Computed values

Calculations on ordered Cs0.5K0.5BiO2 (C2) with GGA-PBEsol yield a cell volume per atom of 22 Å³ per atom.

Calculations on Cs2Li3At5 (C2/m) (+2.4% biaxial strain in the (100) plane) with optB88-vdW yield a cell volume per atom of 43 Å³ per atom.

Calculations on Cu2ZnSnSe2S2 (Pmn21) with r2SCAN meta-GGA yield a cell volume per atom of 21 Å³ per atom.

With optB88-vdW, we obtain for TaRh2 (Cmmm) a cell volume per atom of 15 Å³ per atom.